Computed values

Q: What does r2SCAN+rVV10 give for MgSb (Pbca)?
A: The distance to the next valence band is 0.00 eV.

Task: estimate the r2SCAN result for CoNaFr2H6 (P-3m1).
Answer: distance to the next valence band 0.00 eV

Q: What does r2SCAN give for Sr3Co(CN)3 (P63/m)?
A: The distance to the next valence band is 0.00 eV.

Q: What does r2SCAN+rVV10 give for LaBrClF (R3m)?
A: The distance to the next valence band is 0.07 eV.

Q: What does r2SCAN give for BiErGeO5 (Pbca)?
A: The distance to the next valence band is 0.00 eV.

Task: estimate the r2SCAN+rVV10 result for Rb2Cd2PdBr8 (C2/m).
Answer: distance to the next valence band 0.10 eV

Q: What does r2SCAN give for BiSrNaO3 (P21/m)?
A: The distance to the next valence band is 0.10 eV.

Q: What does r2SCAN give for Na2LiSc3Se6 (C2/m)?
A: The distance to the next valence band is 0.00 eV.

Task: estimate the r2SCAN result for AuY3S6 (P-1).
Answer: distance to the next valence band 0.02 eV

Task: estimate the r2SCAN+rVV10 result for CaAt2 (P-3m1).
Answer: distance to the next valence band 0.07 eV

Task: estimate the r2SCAN+rVV10 result for NdPbTlBr6 (P-31c).
Answer: distance to the next valence band 0.15 eV

Task: estimate the r2SCAN result for ZrLiRbF6 (P-31c).
Answer: distance to the next valence band 0.00 eV

Task: estimate the r2SCAN result for CsRb3Tl2F6 (C2/m).
Answer: distance to the next valence band 0.00 eV

Q: What does r2SCAN give for Sr3In2P4O16 (P21/c)?
A: The distance to the next valence band is 0.00 eV.

Q: What does r2SCAN give for PaCa2Li3S6 (C2/m)?
A: The distance to the next valence band is 0.08 eV.

Task: estimate the r2SCAN result for NaLa2C3O9F (P-6m2).
Answer: distance to the next valence band 1.09 eV

Q: What does r2SCAN give for WAg2Te4O12 (C2/c)?
A: The distance to the next valence band is 0.00 eV.

Task: estimate the r2SCAN result for Ta2BaO6 (Pbam).
Answer: distance to the next valence band 0.00 eV

Q: What does r2SCAN give for MoLaO4Cl (P21/c)?
A: The distance to the next valence band is 0.02 eV.

Task: estimate the r2SCAN result for Pm2O5C (Cmcm).
Answer: distance to the next valence band 0.06 eV

Q: What does r2SCAN+rVV10 give for CeP2O6F2 (P-3m1)?
A: The distance to the next valence band is 0.46 eV.

Task: estimate the r2SCAN+rVV10 result for Dy2PmCs3Te6 (C2/m).
Answer: distance to the next valence band 0.00 eV

Task: estimate the r2SCAN+rVV10 result for PdCs3Cl7 (P4/mbm).
Answer: distance to the next valence band 0.00 eV

Task: estimate the r2SCAN+rVV10 result for ScNaK2Cl6 (P21/c).
Answer: distance to the next valence band 0.00 eV

Task: estimate the r2SCAN result for AgO (I41/a).
Answer: distance to the next valence band 0.00 eV

Q: What does r2SCAN+rVV10 give for MgRb4Cl6 (R-3c)?
A: The distance to the next valence band is 0.00 eV.

Q: What does r2SCAN give for Mo2GaLiO8 (P-1)?
A: The distance to the next valence band is 0.05 eV.

Q: What does r2SCAN give for VTiNaO5 (C2/c)?
A: The distance to the next valence band is 0.00 eV.

Task: estimate the r2SCAN+rVV10 result for KHCl2 (I4/mcm).
Answer: distance to the next valence band 0.00 eV

Task: estimate the r2SCAN+rVV10 result for C10H6F4O4 (P21/c).
Answer: distance to the next valence band 0.00 eV

Task: estimate the r2SCAN+rVV10 result for ScAuTe2 (P-421m).
Answer: distance to the next valence band 0.00 eV

Q: What does r2SCAN+rVV10 give for Pa2BaRb2S7 (I4/mmm)?
A: The distance to the next valence band is 0.00 eV.